GGA-PBEsol gives ZrTaSi2 [P21/m] a shortest distance from Ta to its first shell of neighbours of 2.626 Å and a longest distance from Ta to its first shell of neighbours of 2.794 Å. GGA-PBE gives LaAlTa2O8 [C2] a shortest distance from Ta to its first shell of neighbours of 1.925 Å and a longest distance from Ta to its first shell of neighbours of 2.070 Å. r²SCAN gives N2TaW [Cm] a shortest distance from Ta to its first shell of neighbours of 1.997 Å and a longest distance from Ta to its first shell of neighbours of 2.079 Å. GGA-PBEsol predicts that AsNbPTa [Cm] has a shortest distance from Ta to its first shell of neighbours of 2.502 Å and a longest distance from Ta to its first shell of neighbours of 2.619 Å. r²SCAN predicts that AsNb4P5Ta2 [Cm] has a shortest distance from Ta to its first shell of neighbours of 2.528 Å and a longest distance from Ta to its first shell of neighbours of 2.604 Å. GGA-PBEsol gives ordered Ta0.5Nb0.5P [Pc] a shortest distance from Ta to its first shell of neighbours of 2.516 Å and a longest distance from Ta to its first shell of neighbours of 2.521 Å. GGA-PBEsol gives Co6CuRhTa4 [Cm] a shortest distance from Ta to its first shell of neighbours of 2.666 Å and a longest distance from Ta to its first shell of neighbours of 2.958 Å. rev-vdW-DF2 gives CrTaTe4 [P2/m] a shortest distance from Ta to its first shell of neighbours of 2.772 Å and a longest distance from Ta to its first shell of neighbours of 2.801 Å.